Simulation summary

compound  symmetry  system  method  remark  result  lab value
Cu2CdSnTe2S2  Fmm2  -  r²SCAN+rVV10  -  net magnetization 0.00 μB/atom  -
Mn5Co  Cmmm  -  DFT (r2SCAN)  -  average energy of a set of vacancies 1.01 eV  -
CaZrSb(001) surface  P4/nmm  -  DFT (r2SCAN)  -  surface energy 0.45 J/m^2  -
Te2SeO7  Pmn21  -  r²SCAN (on a learned potential's structures, which DFT didn't relax again where its forces were small, with any size correction from that potential's own relaxations)  -  Em (Cu_i, lowest-barrier path) 0.556 eV  -
CaNi4Zn  P-6m2  -  DFT (r2SCAN)  -  largest local moment 0.43 μB; spontaneous magnetization 0.16 T; abs(P(EF)) 62 %; E(lowest non-FM order) − E(FM) 8 meV per magnetic atom  -
Hf4TaC5  R-3m  -  DFT (r2SCAN)  -  heat of formation -1.03 eV/atom  -
wurtz-stannite Cu2CdSiSe4  -  -  the study of doping limits (r²SCAN, against HSE06's band edges)  -  n-type pinning energy below the CBM 0.689 eV; p-type pinning energy relative to the VBM 0.10 eV  -
AgIn5Te8  P-42m  -  r²SCAN+rVV10  -  average volume per atom 35.0 Å³ per atom  -
Nb3W(PO4)6  R3  face: (1 0 4)  r²SCAN+rVV10, with faces that a learned potential relaxed and DFT didn't  -  formation energy of a 5 nm nanoparticle from MLIP-relaxed slabs (no DFT relaxation) -2.415 eV/atom  -
TlAgO2(01-12) surface  R-3m  -  the study of adsorption in HSE06+D4 (starting from r²SCAN's structures)  at this coverage  E_ads(H) from HSE06+D4 -1.212 eV  -
Cs2Li3GaO4  Ibam  -  DFT (r2SCAN)  -  average volume per atom 14.9 Å³ per atom  -
BiAsTe3  P21/m  -  r²SCAN+rVV10, without spin-orbit coupling, over all directions  -  effective mass of electrons 0.24 m0  -
CuAu-ordered CuInS2  P-4m2  -  r²SCAN+rVV10  -  net magnetization 0.00 μB/atom  -
Cu3Al  Pmmn  -  DFT (r2SCAN)  -  spin polarization of the current (negative for minority spin) 0.00 %; smallest unscreened plasma frequency for any polarisation direction 7.36 eV; free-carrier plasma frequency along the direction where it is highest 8.94 eV; resistivity–mean free path product 7.9 10⁻¹⁶ Ω m²; best-axis ρλ product 6.8 10⁻¹⁶ Ω m²; ρ × λ (worst-case axis) 9.2 10⁻¹⁶ Ω m²  -
InAsSe  Pnma  -  an optimally tuned hybrid (PBE-based)  -  tuned short-range Fock exchange fraction α 23.6 %; quadratic spread of the Wannier function used to tune the functional 4.67 Å²  -
InSe (indium(II) selenide)  P-3m1  -  r²SCAN+rVV10  -  crystallographic density Dx 5.46 g/cm³; formation energy ΔEcp relative to the most competing phases -37 meV atom⁻¹; E_coh 3.31 eV/atom  InSe (phase not stated): density 5.55 g/cm³